First-principles data

compound, case, theory, remark, result
the reaction HCOOH* → COOH* + H* on Ru(10-15) precovered with 0.6 cymene per nm², "1.69 nm² cell, cymene: p-cymene", optB88-vdW//rev-vdW-DF2, the same calculation in rev-vdW-DF2 missed its lab check on clean surfaces' barriers; the search may have missed a lower arrangement of the layer, reverse activation energy relative to the separately adsorbed products 0.98 eV
In2O3 (Ia-3) with Ce on 6.25% of the In sites (1.9×10²¹ cm⁻³), "periodic array of neutral dopants, site beside 6 O, at the undoped r2SCAN lattice, site symmetry 2, no spin-orbit coupling", HSE06 on r²SCAN geometries, "not checked against measurements; another form is close in energy, and other methods may prefer it; one dopant per cell can't show mixed charge states; dopant states pin the Fermi level, so the carrier count is an estimate", number of delocalised electrons contributed per dopant 0.16